Simulation summary

GGA-PBEsol gives BaSr2ZrAl2O9 in P-3m1 ((0001) plane strained biaxially by -0.5%) (remark: without LO-TO splitting) a highest phonon wavenumber at q = 0 (without LO–TO splitting) of 774 cm-1.

HSE06 gives RuCd2 in I4/mcm a calculated band gap of 0.00 eV.

HSE06 gives Ga2S2Te in I41md ((110) plane strained biaxially by +1.5%) a calculated band gap of 2.95 eV.

r2SCAN+SOC gives ZnPt2In in Pmm2 a N(E) within ~0.2 eV of EF of 0.263 states/eV per atom and a Fermi velocity averaged over the Fermi surface of 10.57 10⁵ m/s.

r²SCAN predicts that Sc2TiSe4 in Cmmm has a magnetization M of 0.20 μB per atom.

HSE06 predicts that thallium indium ditelluride (TlInTe2) in I-4m2 (with the lattice vectors of CsInTe2) has a calculated band gap of 1.02 eV. In experiments on unstrained TlInTe2 (I4/mcm), the band gap is 0.86 eV (indirect).

TPSS predicts that YGaOSe2 in P4/nmm has a calculated band gap of 1.06 eV.

AM05 gives Mg2SiO4 in Fd-3m a low-frequency dielectric constant of 7.9. Measurements on Mg2SiO4 (forsterite, Pnma) find a static permittivity of 6.5 (commercial forsterite ceramic).